Simulation summary

With r2SCAN meta-GGA, we obtain for CaBiSbO4 (Cm) a heat of formation of -1.9 eV atom⁻¹.

With DFT (PBEsol), we obtain for Hf3Y3La (Amm2) a heat of formation of 0.1 eV atom⁻¹.

With DFT-LDA, we obtain for a sheet of LaBrI2 (Cmcm) (1 layer) (remark: doubtful: it includes the strain energy of another functional's geometry) a heat of formation of -2.0 eV atom⁻¹.

Calculations on PdMgSr (Pnma) with mBEEF (remark: doubtful: it includes the strain energy of another functional's geometry) yield a heat of formation of -0.6 eV atom⁻¹.